{"compound": "disordered RuO2 layer on Ru(0001), with 3.8 OH per nm² (a model of ruthenium's native oxide), carrying the product of O-H* + Ru(tmm)(CO)3 → O-Ru(CO)3(tmm·H)*", "system": "reaction Ru(CO)3(tmm·H)* + H2 → RuH(CO)3* + tmm·H2, 1.57 nm² cell", "method": "r²SCAN+rVV10", "remark": "one patch of a glass that a learned potential made", "H–C separation at the saddle point for the bond that forms [Å]": 1.53, "Ru–H separation at the saddle point for the bond that forms [Å]": 1.80, "interatomic H–H distance at the TS for a bond that breaks [Å]": 0.96, "d_TS(Ru–C) of the bond cleaved in the reaction [Å]": 3.47, "lower bound on the imaginary frequency along the reaction coordinate at the transition state [cm^-1]": 1094, "ΔZPE‡ relative to the separated reactants [eV]": 0.05}
{"compound": "O-Co(C5H5)*-modified a-Al2O3 (7.2 OH per square nanometre), the chemisorbed product of O-H* + CoCp2 → O-Co(C5H5)* + CpH", "system": "reaction Co(C5H5)* + H2 → CoH* + CpH, 1.11 nm² supercell", "method": "r²SCAN+rVV10", "remark": "one patch of a glass that a learned potential made; the precursor's own reaction is doubtful; the reference surface isn't in its lowest form; the reference surface relaxed to a lower form; the slab has a lower form; the surface rearranged as it relaxed", "H–C separation at the saddle point for the bond that forms [Å]": 1.50, "Co–H separation at the saddle point for the bond that forms [Å]": 1.47, "interatomic H–H distance at the TS for a bond that breaks [Å]": 1.92, "Co-C interatomic distance at the TS geometry (min. of 5 bonds broken in the reaction) [Å]": 2.02, "longest cobalt–carbon distance in the transition state among the 5 such bonds broken in the reaction [Å]": 2.12, "lower bound on the imaginary frequency along the reaction coordinate at the transition state [cm^-1]": 651}
{"compound": "bare Ru(0001)", "system": "reaction C7H18NSi* + H2O → SiMe3(NEt2) + OH* at a full inhibitor layer of (diethylamino)trimethylsilane (bound by SiMe3(NEt2) → SiC7H18N* + ½ H2; 1.9 per nm²), 1.57 nm² cell", "method": "r²SCAN+rVV10", "H–C separation at the saddle point for the bond that forms [Å]": 1.37, "d_TS(O–H) of the bond cleaved in the reaction [Å]": 1.23, "C-Ru interatomic distance at the TS geometry (min. of 3 bonds broken in the reaction) [Å]": 2.34, "longest carbon–ruthenium distance in the transition state among the 3 such bonds broken in the reaction [Å]": 3.66, "d_TS(N–Ru) of the bond cleaved in the reaction [Å]": 2.57, "lower bound on the imaginary frequency along the reaction coordinate at the transition state [cm^-1]": 1222}
{"compound": "α-cristobalite SiO2(101) with 4.9 NH2 per nm²", "system": "reaction N-H* + RuCp2 → N-Ru(C5H5)* + CpH (RuCp2 = bis(cyclopentadienyl)ruthenium), 1.63 nm² cell", "method": "r²SCAN+rVV10", "remark": "the slab has a lower form; the surface is metastable, as it has a lower form", "H–C separation at the saddle point for the bond that forms [Å]": 1.31, "Ru–N separation at the saddle point for the bond that forms [Å]": 2.15, "d_TS(N–H) of the bond cleaved in the reaction [Å]": 1.40, "Ru-C interatomic distance at the TS geometry (min. of 5 bonds broken in the reaction) [Å]": 2.16, "longest ruthenium–carbon distance in the transition state among the 5 such bonds broken in the reaction [Å]": 2.93, "lower bound on the imaginary frequency along the reaction coordinate at the transition state [cm^-1]": 1099}